Simulation summary

* single Pt adatom at an A step (with a square microfacet) of Rh(111): DFT (PBEsol) step-foot site energy referenced to the terrace -1.234 eV
* cristobalite-like GeSe2 [I-42d, no. 122], tungsten interstitial: r2SCAN+rVV10 with HSE06 band edges (remark: a lower state may be missing; such peaks were too low in GaN) photoluminescence peak energy for radiative recombination of a valence-band hole with the defect in charge state 0 1.04 eV
* amorphous mixed oxide of indium, gallium and zinc in the atomic proportions 1:3:2, O atom (of a hydroxyl; neighbours Zn at 1.91 Å (which has 4 O), Zn at 2.01 Å (4 O), Zn at 2.09 Å (5 O); H at 0.993 Å; 0.99 Å from the defect) at interstitial H (charge +1; as a hydroxyl; nearest metals Ga at 2.3 Å, Zn at 2.4 Å, Zn at 2.4 Å, Ga at 2.7 Å and Zn at 2.7 Å): LAK on r2SCAN geometries (remark: such values missed their lab check; a learned potential made the glass; the sign means little, as η is near 1) ¹⁷O quadrupole coupling C_Q (eQV_zz/h) -4.26 MHz, quadrupolar asymmetry 0.89
* decomposition of surface-bound SiH(CH3)3 to surface-bound Si(CH3)3 and H on Ir(111) with 7.8 coadsorbed Cl atoms per nm², A = 1.03 nm²: r2SCAN+rVV10//rev-vdW-DF2 (remark: the same calculation in rev-vdW-DF2 missed its lab check on clean surfaces' barriers; the search may have missed a lower arrangement of the layer; any barrier to entering the layer is left out) TS energy vs. gas-phase reactant -0.11 eV
* amorphous Ga-Zn-O with Ga:Zn = 5:1, Ga atom (bonded to 5 O; 3.83 Å from the defect) at interstitial H (charge -1; as a hydroxyl; nearest metals Zn at 2.5 Å, Ga at 2.5 Å, Zn at 2.6 Å, Ga at 2.8 Å and Ga at 3.0 Å): HSE06 on r2SCAN geometries (remark: such values missed their lab check; a learned potential made the glass; metals trap two of the electrons) ⁷¹Ga quadrupole coupling C_Q (eQV_zz/h) 27.5 MHz
* Nb4N3 [I4/mmm], O trapped at a vacancy of Nb, the lowest of the inequivalent Nb sites, O next to 5 Nb, host N displaced off the lattice sites: PBEsol on rescaled r2SCAN geometries (remark: not checked against measurements; the lowest interstitial has a host atom off its site, which may take a high barrier to reach; in the undisturbed crystal it would dissolve less, bind to vacancies more strongly and perhaps move faster) binding energy of interstitial oxygen to the vacancy excluding ZPE (positive for attraction) 1.38 eV, trapping energy of interstitial oxygen at the vacancy (positive if trapping is favourable, including r2SCAN zero-point energy) 1.38 eV
* baddeleyite-type HfO2, sulfur–copper defect pair (S_O–Cu_i), charge 0, spin 1/2, on the O site with 3 Hf at a mean 2.08 Å, about C1 symmetry, nucleus: O with 4 Hf at 2.10 to 2.26 Å and 1 Cu at 2.31 Å, 2.31 Å from the atom with the most spin: r2SCAN on HSE06 geometries (remark: this charge is never the stable one; in a test radical the isotropic part was over 25% off the all-electron value) a_iso(¹⁷O) -61.3 MHz, anisotropic part b of the ¹⁷O hyperfine interaction (A∥ = a_iso + 2b) -10.7 MHz
* amorphous In-Ga-O with In:Ga = 3:1, H atom (neighbours In at 1.86 Å (which has 4 O), In at 2.14 Å (5 O); nearest O at 2.56 and 2.70 Å) at an O vacancy with one H 2.6 Å away (charge 0; as H on metal; the missing O was bonded to 2 In and 1 Ga; the metals nearest to the vacant site are Ga at 1.9 Å, In at 2.3 Å, In at 2.3 Å, Ga at 3.0 Å and In at 3.4 Å): r2SCAN meta-GGA (remark: not checked against measurements; a learned potential made the glass; this form is never the stable one in HSE06) isotropic hyperfine constant A_iso of ¹H 92.4 MHz, ¹H hyperfine interaction along the principal axis of weakest coupling 90.4 MHz, middle eigenvalue of the ¹H hyperfine matrix (ordered by magnitude) 91.0 MHz, ¹H HFCC (largest-magnitude principal component) 95.7 MHz
* adsorbate-free Mo(110), band of the symmetric Mo-C stretch of CH3 bonded to three Mo (one mode per cell) at the reacting site after the step Pt(MeCp)Me3 → Pt(MeCp)Me2* + Me*, simulation cell of 1.1 nm²: rev-vdW-DF2 (remark: such values missed their lab check in r2SCAN+rVV10; other bonds also changed, which the equation doesn't show; the product may have lower forms) harmonic wavenumber 402 cm^-1
* fluorine-passivated anatase TiO2(101), 5.2 terminal + 5.2 bridging F per nm², I atom (in H2ISi; bonded to Si) of reacted SiH2I2 (split into FH2ISi (with F from the slab, with no bond to the surface) and I (on Ti)), coverage = 0.86/nm2: r2SCAN ΔSCF on r2SCAN+rVV10 geometries (remark: its lab check passed, but had no case like this; other products may be lower) E_B(I 3d5/2) (adsorbate-free surface E_vac = 0, calibrated to one experimental line) 626.13 eV
* magnesium substituting for gallium near the interface of amorphous HfO2 on amorphous InGa3Zn2O8, at a depth of 0.5 Å in amorphous InGa3Zn2O8 from interface 2, 4-fold coordinated by O: TASK (remark: one site in one model; a metastable level in HSE06; the same calculation in HSE06 missed its lab check) E_t − E_v (0/-1), a-InGa3Zn2O8 0.10 eV
* monoclinic Ga2O3, cadmium replacing gallium, Ga_oct site, q = -1, 1×10²⁰ defects cm⁻³, T = 300 K, RTA without phonon-electron scattering: PBEsol (partly with r2SCAN force constants) + T-matrix and Boltzmann transport (remark: the same calculation in r2SCAN missed its lab check on dopants that give free carriers; the defect's scattering is probably a little low) upper cutoff frequency for 50% of the cumulative phonon thermal conductivity 2.0 THz, phonon mean free path at 50% cumulative thermal conductivity 67 nm
* SiCl4* dissociation to SiCl3* + Cl* on the Ru/Si termination of CsCl-type RuSi(110), O-precovered at 12.3 nm⁻², A = 0.97 nm²: harmonic transition-state theory on rev-vdW-DF2 (remark: this method missed its lab check on clean surfaces' barriers; the surface itself rearranges; the layer rearranges into a lower form than its reference; an adsorbed state may be short-lived; the layer has a lower arrangement that the search missed; counts from the reactant's rearranged layer; the search may have missed a lower arrangement of the layer; may include a further rebuilding of the surface; only an estimate, as no saddle converged; may be too fast, as any rise to the separated fragments isn't counted; DFT didn't follow the whole path) log10(k_f/s⁻¹) at 200 °C -9.9, log10(k_f/s⁻¹) at 300 °C -5.9, log10(k_f/s⁻¹) at 400 °C -3.1
* reaction Cu(CH3C(O)CHC(CH2)O)(P(CH3)3)* → Cu(P(CH3)3)* + CH3C(O)CHC(CH2)O* on Al/Cu-terminated η2-CuAl(001) (axes b < c < a): harmonic transition-state theory on optB88-vdW//rev-vdW-DF2 (remark: the same calculation in rev-vdW-DF2 missed its lab check on barriers; a bond is so stretched that an adsorbate may be little more than its pieces) log10(k_f/s⁻¹) at 200 °C 11.0, log10(k_f/s⁻¹) at 300 °C 11.3, log10(k_f/s⁻¹) at 400 °C 11.4
* Al(CH3)3F* → Al(CH3)3* + F* on C-precovered, Al-terminated Al3Ta(110) (8.6 C/nm²), A = 1.4 nm²: rev-vdW-DF2 (remark: this method missed its lab check on clean surfaces' barriers; the layer has a lower arrangement that the search missed; the surface itself rearranges; counts from the reactant's rearranged layer; may include a further rebuilding of the surface; the clean surface's value is doubtful; further bonds break past the saddle) coverage-induced shift of the transition-state energy from its clean-surface value, both relative to the gas phase -0.67 eV
* V_C + H near the SiO2/4H-SiC interface (polar faces), d = 3.8 Å into 4H-SiC, interface 1: SiO2/Si-face 4H-SiC(0001): r2SCAN meta-GGA (remark: one site in one model; the passivant doesn't stay bonded at the defect; not checked against measurements) energy gain on capture of a free H atom (positive if bound) without change of the charge state -1 2.75 eV, H binding energy E_b (free-atom reference, positive if bound, E_F at the 4H-SiC CBM) 2.36 eV
* As2Se3 (amorphous), reaction As-As + HF → As-F + H-As of one molecule with one As-As bond, d(As–As) = 2.46 Å for a single typical bond, attacked As: 2 Se, 1 As, leaving As: 2 Se, 1 As, at 88/105° to the bond: r2SCAN on r2SCAN+rVV10 geometries (remark: the same calculation in r2SCAN+rVV10 missed its lab check on reaction energies; a learned potential made the glass) net reaction energy E_rxn (reference: molecule in vacuum and empty glass matrix, negative values favorable) 0.60 eV
* zinc-blende GaAs [F-43m], Ta on Ga's site, charge +1, spin 1/2, about D2d symmetry, nucleus: Ga with 4 As at 2.44 to 2.48 Å, 4.05 Å from the atom with the most spin, mean of 8 alike: r2SCAN on HSE06 geometries (remark: the isotropic part lacks core polarization; in a test radical the isotropic part was over 25% off the all-electron value) Fermi contact term for ⁶⁹Ga 113 MHz, ⁶⁹Ga anisotropic hyperfine parameter b (A∥ = a + 2b) 4.53 MHz
* gaseous Mn(NH2)(CO)3⁺, sextet, cation of: amidotricarbonylmanganese: B2GP-PLYP-D3(BJ)//ωB97X-D3(BJ) (remark: a ground state's spin is unsure) ΔE_el(sextet → quartet) 0.51 eV
* H_i near the SiO2/Si0.5Ge0.5(001) interface, Si0.5Ge0.5 strained to Si, on the a-SiO2 side, 5.4 Å from interface 1, bonds: 1 O at charge +1, 1 Si at charge -1: HSE06 hybrid DFT (remark: one site in one model; shallow levels aren't counted; its depth differs with its charge) stable charge state at the VBM of Si0.5Ge0.5 1 e, thermodynamically stable charge state at E_F = E_CBM in Si0.5Ge0.5 -1 e
* hydroxylated α-Al2O3(0001) surface (15.3 bridging OH/nm²), etch step *Al + *OH + HF(g) + H2O(g) → *Al-F + H2O(g) + H2O(g) (HF turning OH into H2O, with H2O as the proton's relay), cell area 1.37 nm²: HSE06-D3(BJ)//r2SCAN+rVV10 (remark: not checked against measurements; a lower path may exist; a surface atom is also pulled from its site) E_a from the adsorbed state 1.73 eV, transition state energy with respect to the separated reactants 0.44 eV, activation energy of the reverse reaction, measured from the adsorbed products 0.32 eV
* one hydrogen atom introduced into the amorphous Ru72B28 structure, single cell, lowest-energy site, Ru neighbors at 1.81, 1.88, 1.93 and 2.16 Å: r2SCAN meta-GGA (remark: a learned potential made the glass) AIM charge of H -0.17 e, approximate partial volume of H 1.7 Å^3, largest shift in a host atom's position (one ruthenium atom) 0.07 Å
* an extra Ir atom in hydrogenated amorphous silicon carbonitride (SiCN:H) with 21% H, mean over cells' lowest sites: DD-PBE0 on r2SCAN geometries (remark: not checked against measurements; the glass is a bond-switching model; the guest binds to a flaw of the glass in some cells; an electronic state is unsure) transition level ε(3+/2+) measured from the VBM 0.57 eV, transition level ε(2+/+) measured from the VBM 0.63 eV
* triply charged cation [Ti(NH2OH)(H2O)5]³⁺ in water, octahedral, doublet, ligand bound by 1 O on N, protonated at amine N; ligand, in any protonation state: hydroxylamine: ωB97M-V/SMD//B3LYP-D4 with no outer waters Wiberg bond order from Ti to the ligand's O on N 0.73, minimum titanium–water Wiberg bond index 0.34, max Wiberg BO for Ti–aqua bonds 0.41
* cubic ZnTe [F-43m, no. 216], tin replacing tellurium, -2 charge state, 1 × 10²⁰ defects per cm³, excluding phonon scattering by free carriers: HSE06 (partly with r2SCAN force constants) + T-matrix and Boltzmann transport (remark: the same calculation in r2SCAN missed its lab check on dopants that give free carriers; the defect's scattering is probably a little low; the change in the bonds probably reaches beyond the atoms calculated) relative lowering of the 300 K lattice thermal conductivity 26 %, additional thermal resistivity at 300 K 20 m K/kW
* coherent epitaxial film of Al0.25Ga0.75N on the (0001) surface of GaN, Ga atom (bonded to 3 N at 1.97 to 2.10 Å and 1 Ga at 2.67 Å; 1.8 Å from the defect's centre; 3.9 Å into the GaN from the interface at the N face (000-1) of GaN) at an N vacancy (charge -1; 3.6 Å into the GaN from the interface at the N face (000-1) of GaN) in a stack: r2SCAN ΔSCF on HSE06 geometries (remark: atoms' shifts narrowly missed their lab check; one small model of the interface; the alloy is an ordered stand-in) Ga 2p binding energy minus its average over interior sites of the GaN without the defect -0.85 eV
* one chlorine atom introduced into the amorphous W4N structure, averaged over supercells, most stable site in each: r2SCAN meta-GGA (remark: a most stable site has a host atom moved to another place, and a lower one may have been missed; a learned potential made the glass) nearest-neighbour distance of Cl 2.39 Å, CN of Cl 7.3
* wurtzite AlN, beryllium–magnesium defect pair (Be_Al–Mg_Al), charge -1, spin 1/2, about Cs symmetry, nucleus: N with 4 Al at 1.88 to 1.90 Å, 2.92 Å from the atom with the most spin, mean of 2 alike: HSE06 hybrid DFT (remark: the sign means little, as η is near 1) quadrupolar coupling constant C_Q for nitrogen-14 0.13 MHz, η_EFG 0.90
* amorphous In-Zn oxide (In:Zn = 2:1), O atom (bonded to 2 In and 2 Zn; 3.24 Å from the defect) at interstitial H (charge -1; as H on metal; nearest metals Zn at 1.6 Å, Zn at 2.2 Å, Zn at 2.7 Å, In at 2.8 Å and Zn at 3.0 Å): HSE06 on r2SCAN geometries (remark: such values missed their lab check; a learned potential made the glass; usually not the lowest form at this charge; includes a lasting rearrangement of the glass) ¹⁷O quadrupole coupling C_Q (eQV_zz/h) -3.22 MHz
* InAlP2 [P-4m2], Te on P's site: r2SCAN with HSE06 band edges + a hydrogenic model with r2SCAN's band mass (remark: this method missed its lab check) transition level ε(+/0) measured from the VBM 2.22 eV, transition level ε(+/0) measured down from the CBM 0.05 eV
* tetragonal (P42/nmc) Hf0.5Zr0.5O2 co-doped with 6.25 at.% Ba and 6.25 at.% W (cation basis), zero external stress, random alloy modelled by one Hf14Zr14Ba2W2O64 SQS: r2SCAN+rVV10 (remark: not checked against measurements; the tetragonal cell is distorted, and is tetragonal only on average) shortest pseudocubic lattice parameter 5.133 Å, intermediate pseudocubic lattice parameter 5.157 Å, longest cell edge in the pseudocubic setting 5.215 Å
* bare NiSi(010), in the setting Pnma, whose b is the shortest axis, surface Ni atom (bonded to 5 Si, and to Cl of the adsorbate; 0.2 Å above the adsorbate-free surface's top heavy atom) beside reacted WCl5 (split into Cl4W (on Ni and Si) and Cl (on Si)), coverage 0.89 per nm²: r2SCAN on r2SCAN+rVV10 geometries (remark: the thin slab distorts; the surface is metastable, as it has a lower form; other products may be lower) ground-state q_Bader(Ni) -0.04 e, QTAIM charge of Ni in the presence of the core hole, including the hole's charge 0.24 e